- In3Ga3P2SbAs3 (P1): DFT (r2SCAN) average bond length from As to its 4 closest atoms 2.552 Å
- LaCu2AsP (Cmcm): DFT (r2SCAN) average bond length from As to its 4 closest atoms 2.463 Å
- Ag2Ge4As5P (P1): DFT (r2SCAN) average bond length from As to its 4 closest atoms 2.495 Å
- Sc2AsPS8 (P1): HSE06+D3 average bond length from As to its 4 closest atoms 2.156 Å
- InGaAl2P2As2 (Cm): DFT (r2SCAN) average bond length from As to its 4 closest atoms 2.493 Å